Computed values

Within r2SCAN meta-GGA, Sc-site Ta (Ta_Sc) in ScZrCoZn (F-43m, No. 216) (1 of 8 replaced) is found to have an a-axis lattice constant of 6.505 Å and a volume change per atom of 2.179 %.
The (110) facet of TiIr4Al5 (P4/mmm, No. 123) (4.2 Å thick film) was studied in HSE06 hybrid DFT, where its workfunction equals 4.77 eV.
Sc3ZrGe2C2 (P3m1, No. 156) was studied in DFT (PBEsol), where its average DOS within approximately ±0.4 eV of the Fermi level equals 0.299 states/eV per atom.
The (100) facet of CoNi3Cu2 (Pmn2_1, No. 31) (7.4 Å thick film) was studied in HSE03, where its net spin moment equals 0.70 μB per atom.
Within r2SCAN meta-GGA, Ga-site In (In_Ga) in GaAl3P2Sb2 (Amm2, No. 38) (1 of 4 replaced) is found to have a substitutional energy of 0.14 eV.
Within r2SCAN meta-GGA, Ni2In5Au3Ag2 (Imm2) is found to have an enthalpy of formation of -0.06 eV/atom.
Within DFT (PBEsol), ZnCd5Se3TeS2 (Pm, No. 6) is found to have a B0 of 54 GPa.
Within DFT (PBEsol), RhNiCu4 (P4/mmm, No. 123) is found to have a lowest optical-branch frequency at the BZ center (negative for an imaginary mode) of 92.70 cm-1.
Within HSEsol, the (001) facet of Ti2MoC3 (Pnma, No. 62) (9.1 Å thick film) is found to have a workfunction of 4.30 eV.
Within r2SCAN meta-GGA, the (110) surface of CaAgGa4 (C2/m) (10.2 Å film) is found to have a workfunction of 4.09 eV.
The (110) facet of B2 ThSb (8.1 Å thick film) was studied in r²SCAN+SOC, where its workfunction equals 3.53 eV.
A neutral vacancy on the Zn sublattice (V_Zn) in ScZnSn (Pnma, No. 62) (24-atom cell, μi = μi(pure element)) was studied in DFT (PBEsol), where its defect formation enthalpy ΔHf equals 0.31 eV.